First-principles data

compound  space group  functional  doping-limit window width [eV]
monoclinic Cd1 Ge3 Li6 S4 Se4 Te2  No. 5  derived from HSE06, and from the study of doping limits (r²SCAN, against HSE06's band edges)  0.67
triclinic Al3 Cu2 Ga3 S9 Te1  No. 1  derived from HSE06, and from the study of doping limits (r²SCAN, against HSE06's band edges)  0.56
Li2Zn3Sn2S8  P-4  derived from HSE06, and from the study of doping limits (r²SCAN, against HSE06's band edges)  0.74
Sn2O3  Pca21  derived from HSE06, and from the study of doping limits (r²SCAN+rVV10, against HSE06's band edges)  2.45
monoclinic Ag2 Al1 In2 Li1 Mg4 S10  No. 5  derived from HSE06, and from the study of doping limits (r²SCAN, against HSE06's band edges)  0.82
monoclinic Mg1 Rb2 S8 Sn2 Zn2  No. 5  derived from HSE06, and from the study of doping limits (r²SCAN, against HSE06's band edges)  0.62
Tl3NbS4  Fdd2  derived from HSE06, and from the study of doping limits (r²SCAN+rVV10, against HSE06's band edges)  1.34
orthorhombic Cu2 Se1 Si1 Te2  No. 36  derived from HSE06, and from the study of doping limits (r²SCAN, against HSE06's band edges)  1.07
MgAl2Se2S2  R-3m  derived from HSE06+D3, and from the study of doping limits (r²SCAN+rVV10, against HSE06's band edges)  1.56
tetragonal Br1 P1 S1 Se1 Zn4  No. 82  derived from HSE06, and from the study of doping limits (r²SCAN, against HSE06's band edges)  0.60
CaY3MgInSe8  Pmc21  derived from HSE06, and from the study of doping limits (r²SCAN+rVV10, against HSE06's band edges)  0.76
monoclinic P3 Sr1  No. 12  derived from HSE06, and from the study of doping limits (r²SCAN, against HSE06's band edges)  2.36
tetragonal Hg1 Mg31 Se31  No. 99  derived from HSE06, and from the study of doping limits (r²SCAN+rVV10, against HSE06's band edges)  1.01
tetragonal Al2 Ge1 P4 Zn1  No. 82  derived from HSE06, and from the study of doping limits (r²SCAN, against HSE06's band edges)  1.02
AlSb2  Cmc21  derived from HSE06, and from the study of doping limits (r²SCAN+rVV10, against HSE06's band edges)  1.34
rhombohedral Cd1 Ga1 P1 S1  No. 160  derived from HSE06, and from the study of doping limits (r²SCAN+rVV10, against HSE06's band edges)  1.78
kesterite Ag2ZnSiSe4  -  derived from HSE06, and from the study of doping limits (r²SCAN, against HSE06's band edges)  1.00
tetragonal In1 Mg2 Na1 Te4  No. 121  derived from HSE06, and from the study of doping limits (r²SCAN+rVV10, against HSE06's band edges)  0.84
monoclinic Cd1 Ge2 Li4 Se4 Te3  No. 5  derived from HSE06, and from the study of doping limits (r²SCAN+rVV10, against HSE06's band edges)  0.65
triclinic Al7 Sb2 Te8  No. 1  derived from HSE06, and from the study of doping limits (r²SCAN+rVV10, against HSE06's band edges)  0.83
monoclinic Al3 Ga6 In1 Mg5 Te20  No. 5  derived from HSE06, and from the study of doping limits (r²SCAN, against HSE06's band edges)  0.19
cubic Al2 Ga8 Mg3 P16 Sn3  No. 195  derived from HSE06, and from the study of doping limits (r²SCAN, against HSE06's band edges)  0.56
orthorhombic In2 Se4 Si1  No. 23  derived from HSE06, and from the study of doping limits (r²SCAN+rVV10, against HSE06's band edges)  0.46
Cd2OSe  I-42d  derived from HSE06, and from the study of doping limits (r²SCAN, against HSE06's band edges)  2.38
monoclinic Al1 Ca1 N3 Sn1  No. 9  derived from HSE06, and from the study of doping limits (r²SCAN, against HSE06's band edges)  1.04
triclinic Ga3 Mg1 P5 Sn1  No. 1  derived from HSE06, and from the study of doping limits (r²SCAN, against HSE06's band edges)  0.60
monoclinic Mg2 O4 Pt1  No. 8  derived from HSE06, and from the study of doping limits (r²SCAN, against HSE06's band edges)  0.78
defect chalcopyrite zinc aluminum telluride  -  derived from HSE06, and from the study of doping limits (r²SCAN, against HSE06's band edges)  1.36
ZnInGeAs3  Cm  derived from HSE06, and from the study of doping limits (r²SCAN+rVV10, against HSE06's band edges)  0.81
tetragonal Al1 As4 Li1 Si2  No. 112  derived from HSE06, and from the study of doping limits (r²SCAN, against HSE06's band edges)  0.38
trigonal Ag1 O6 Ta1 Te1  No. 149  derived from HSE06, and from the study of doping limits (r²SCAN, against HSE06's band edges)  -0.16
Li2Mg3Ge2Se8  Pc  derived from HSE06, and from the study of doping limits (r²SCAN, against HSE06's band edges)  0.49